First-principles data

We ran r2SCAN on Na2CoMnO4 (P2/m) and found that its D_calc is 4.70 g/cm³ and its cohesion energy is 4.46 eV/atom.